First-principles data

1. bcc elemental iron(110) slab (space group No. 229), film thickness 7.9 Å: DFT-LDA specific surface energy 3.19 J/m²; vs observed: Fe (bcc, Im-3m): mean surface energy 2.1 J/m²
2. HInO₂ (space group No. 198), neutral hydrogen monovacancy, simulation box of 64 atoms: PBE0 calculated largest eigenvalue gap in the neighborhood of the Fermi level 3.651 eV, calculated gap between the highest occupied and lowest unoccupied levels 3.651 eV, M_tot per cell 1 μB, largest local magnetic moment (spin contribution) 0.621 μB; vs observed: undoped HInO2 (phase not stated): band gap 3.7 eV
3. K₃ReC₄N₄O₂ (space group No. 2): HISS calculated largest eigenvalue gap in the neighborhood of the Fermi level 4.871 eV, calculated gap between the highest occupied and lowest unoccupied levels 4.871 eV
4. intermetallic Mg₂ZrFeRh₄ (space group No. 123), copper substituting for magnesium (site 1 of 2), site fraction 1/8: r2SCAN+rVV10 DOS within ~0.4 eV of EF 0.359 states/eV per atom, near-EF spin polarization -8.97 %, M_tot per cell 17.34 μB, largest local magnetic moment (spin contribution) 3.495 μB
5. SrIrCoSi₂ (strontium iridium cobalt silicide) (space group No. 119), (100) surface plane, film thickness 8.0 Å: r²SCAN nearest-neighbor distance averaged over all atoms 2.425 Å, z_max − z_min of the slab's atomic positions 6.704 Å, minimum distance between any two atoms 2.188 Å
6. In3Si3PTe8 (space group P1), close pair: HSE06+D3(BJ) calculated largest eigenvalue gap in the neighborhood of the Fermi level 0.822 eV, calculated gap between the highest occupied and lowest unoccupied levels 0.000 eV
7. LaNiGe (lanthanum nickel germanide) (space group No. 194): SCAN DOS within ~0.4 eV of EF 0.875 states/eV per atom
8. beryllium diphosphide (space group No. 14): HLE17 calculated band-gap energy 1.88 eV
9. CaAl₃Ge (calcium aluminum germanide) (space group No. 1), arsenic substituting for germanium, x_As = 11.1%: GGA-PBEsol lattice parameter a 4.188 Å, b-axis length 4.305 Å, lattice constant c 6.281 Å, average distance from the dopant site to its 5 nearest neighbors 2.683 Å, ΔV_atom/V_atom 0.094 %
10. MoRu₃Si₂ (molybdenum ruthenium silicide), (110)-oriented film, roughly 8 angstroms thick, using the ordered phase's crystallographic axes, outermost ruthenium atoms replaced by platinum: GGA-PBEsol work function Φ 4.75 eV
11. ScNb₂B₆ (scandium niobium boride) (space group No. 191), (101̄0) surface plane, film thickness 13.9 Å: r²SCAN DOS within ~0.2 eV of EF 0.200 states/eV per atom
12. Rh₂B (rhodium boride) (space group No. 58): OFR2 (remark: doubtful: it includes the strain energy of another functional's geometry) heat of formation -0.27 eV/atom